shorted FeCAP made of (001)-oriented Pca21 ZrO2 and Ir(110) electrodes, 8 cation planes thick, fcc Ir strained to fit the film, abrupt single-domain model, polarization counted from cubic fluorite, polarized from bottom to top, with one O moved from the film's outermost layer into the electrode at the top interface, one per 80 Å², neutral cell, planes counted from the interface that the polarization points away from
functional: r2SCAN+rVV10
remark: not checked against measurements; an electrode reconstructed; the defect may be spread over several sites
local band energy relative to E_F in cation plane 7, with the defect minus without: -0.02 eV
local band energy relative to E_F in cation plane 8, with the defect minus without: 0.00 eV

a shorted capacitor of polar (Pca21) ZrO2 (001) between Al(110) electrodes, 8 cation planes thick, fcc Al strained to fit the film, abrupt single-domain model, polarization counted from cubic fluorite, polarized from bottom to top, with one O moved from the film's outermost layer into the electrode at the top interface, one per 80 Å², neutral cell, planes counted from the interface that the polarization points away from
functional: r2SCAN+rVV10
remark: not checked against measurements; the electrode is strained by up to 6.5%; an electrode reconstructed
local band energy relative to E_F in cation plane 7, with the defect minus without: -0.07 eV
local band energy relative to E_F in cation plane 8, with the defect minus without: -0.03 eV

a shorted capacitor of wurtzite Al0.67Sc0.33N (0001) between Al(111) electrodes, 8 cation planes thick, ordered alloy with zigzag chains of the rarer cation, fcc Al strained to fit the film, abrupt single-domain model, polarized from bottom to top, with one N vacancy in the outermost layer at the bottom interface, one per 55 Å², neutral cell, planes counted from the interface that the polarization points away from
functional: r2SCAN+rVV10
remark: not checked against measurements; an electrode reconstructed
local band energy relative to E_F in cation plane 7, with the defect minus without: 0.01 eV
local band energy relative to E_F in cation plane 8, with the defect minus without: 0.01 eV